{"formula": "Al(CH3)3 adsorbed on an aluminum-terminated Al3Ti(110) slab precovered with 10.0 chlorine atoms per nm²", "case": "1.4 nm² of surface per periodic cell", "xc": "RPBE//rev-vdW-DF2", "remark": "the same calculation in rev-vdW-DF2 missed its lab check on clean surfaces; the surface itself rearranges; the layer has a lower arrangement that the search missed; may include a further rebuilding of the surface", "surface binding energy of the adsorbate, E_b (negative if bound) [eV]": 0.19}
{"formula": "pristine (001) facet of monoclinic-phase ZrO2", "case": "ordered monolayer of the thiol C10H5F17S (R-SH → RS* + H*, R = 1H,1H,2H,2H-perfluorodecyl, H* on a surface anion)", "xc": "optB88-vdW on rev-vdW-DF2 geometries", "remark": "not checked against measurements; the surface may rebuild to a lower form; a small difference, which magnifies errors; at one density or more, includes a rearrangement of the surface", "ΔE_rxn per additional molecule for a coverage change from 1.86 to 2.48 nm⁻² (exothermic if negative) [eV]": -2.7, "ΔE_rxn per additional molecule for a coverage change from 2.48 to 3.73 nm⁻² (exothermic if negative) [eV]": -2.4}
{"formula": "aminated monoclinic HfO2(001) (bridging NH2: 3.8 nm⁻², bridging OH: 3.8 nm⁻²)", "case": "F atom (bonded to 2 Hf of the surface) of reacted HF (split into F (on Hf) and H (on N)), coverage = 0.95/nm2", "xc": "PBEsol ΔSCF on r²SCAN+rVV10 geometries", "remark": "not checked against measurements; the surface is metastable, as it has a lower form; other products may be lower", "E_B(F 1s) − E_B(F 1s, F bonded to H in HF gas) [eV]": -5.02}
{"formula": "Ti3AlC(001)/amorphous HfO2/Ti3AlC(001)", "case": "Ti atom (bonded to 1 H at 1.97 Å, 1 C at 2.16 Å, 1 O at 2.29 Å and 3 Al at 2.64 to 3.20 Å; bonded to the added H; in the electrode's outer plane) at interstitial H (0.9 Å outside the electrode's outer plane) in a stack", "xc": "r²SCAN ΔSCF", "remark": "atoms' shifts narrowly missed their lab check; one small model of the interface; the stack's own moments are left out", "change in the same atom's Ti 2p binding energy on introducing the defect [eV]": 0.15}
{"formula": "zinc-blende AlAs", "sg": "F-43m", "case": "vacancy of Al next to interstitial H, in its lowest form at each charge", "xc": "HSE06", "remark": "the spin is unsure; not checked against measurements", "(0/-) acceptor level above the valence band [eV]": 0.68, "dε(0/-1)/dP, referenced to the VBM [meV/GPa]": -10, "pressure coefficient of E_C − ε(0/-1) [meV/GPa]": -10}
{"formula": "isolated Ti adatom on Rh(110)", "xc": "PBEsol", "remark": "the same calculation in r2SCAN+rVV10 missed its lab check on barriers; the adatom is metastable, as it's lower once it enters or rearranges the surface", "minimum activation energy for surface diffusion by hopping [eV]": 0.085, "second-lowest directional hopping barrier for surface diffusion [eV]": 1.246, "surface exchange barrier [eV]": 0.344}
{"formula": "the reaction HCOOH* → CHOH* + O* on Mo(110) precovered with 1.1 PhMe per nm²", "case": "1.75 nm² cell", "xc": "r²SCAN+rVV10//rev-vdW-DF2", "remark": "not checked against measurements", "reaction energy for separately adsorbed reactants and products [eV]": -1.12}
{"formula": "parallel CdI2-type ZnCl2 bilayer, AbC AbC stacking (sites lettered from the bottom, anions in capitals)", "case": "anion positions in capital letters, lowest atomic plane first", "xc": "HSE06 on r²SCAN+rVV10 geometries", "remark": "not checked against measurements", "calculated bandgap energy [eV]": 6.03}
{"formula": "amorphous mixed oxide of indium, gallium and zinc in the atomic proportions 2:1:2", "case": "O atom (neighbours Ga at 1.81 Å (which has 4 O), Zn at 2.01 Å (3 O), In at 2.43 Å (6 O), In at 2.51 Å (6 O); 3.15 Å from the defect) at an O vacancy (charge 0; the missing O was bonded to 3 In and 1 Zn; nearest metals In at 1.7 Å, Zn at 1.8 Å, In at 2.1 Å, In at 2.6 Å and Zn at 3.5 Å)", "xc": "LAK ΔSCF on r²SCAN geometries", "remark": "not checked against measurements; a learned potential made the glass", "O 1s binding energy relative to the average for oxygen in the defect-free film [eV]": 0.21}
{"formula": "an α-In2Se3-type monolayer of GaInS3 (S-Ga-S-In-S from the bottom)", "case": "the polar form is the one with its fourfold metal below, uniform polarization reversal at fixed lattice", "xc": "LDA", "remark": "not checked against measurements", "ferroelectric switching barrier from the polar form [meV per 5-atom cell]": 454.83, "polarization switching barrier from the reversed state back to the polar state [meV per 5-atom cell]": 13.11}
{"formula": "amorphous InGaZnO4 with an areal OH density of 6.9 groups/nm²", "case": "reaction O-SiHCl2* + H2O → O-SiHCl(OH)* + HCl (co-reactant's ligand exchange; following O-H* + SiHCl3 → O-SiHCl2* + HCl; the grafted Si is bonded to one O of the surface), cell cross-section 1.16 nm² parallel to the surface", "xc": "transition-state theory on ωB97M-V//r²SCAN+rVV10", "remark": "r2SCAN+rVV10 missed its lab check on barriers; a higher saddle may lie on the way; a lower path may exist; one patch of a glass that a learned potential made", "base-10 logarithm of the per-site rate (s⁻¹, per free site) of barrier crossing from the gas at 1 Torr and 100 °C": -4.8, "base-10 logarithm of the per-site rate (s⁻¹, per free site) of barrier crossing from the gas at 1 Torr and 200 °C": -3.6, "base-10 logarithm of the per-site rate (s⁻¹, per free site) of barrier crossing from the gas at 1 Torr and 300 °C": -2.8, "base-10 logarithm of the per-site rate (s⁻¹, per free site) of barrier crossing from the gas at 1 Torr and 400 °C": -2.2, "log10(k/s⁻¹) from the adsorbed state at 100 °C": -2.3, "log10(k/s⁻¹) from the adsorbed state at 200 °C": 0.7}
{"formula": "HCl-assisted H2O2 oxidation of the Si-Si bond of the Si model cluster SiH(SiH3)F-SiH3 in aqueous solution", "case": "+3 explicit H2O, [preassociated etchant] = 1 M, stepwise oxidation", "xc": "PBE0-D3(BJ)/SMD//B3LYP-D4", "remark": "this method missed its lab check", "ΔG‡ at 25 °C (maximum rise in G from the reactants or any prior minimum) [kJ mol⁻¹]": 89.6, "per-bond log10 TST rate (rate in s⁻¹) for 1 M preassociated etchant at T = 25 °C": -2.9}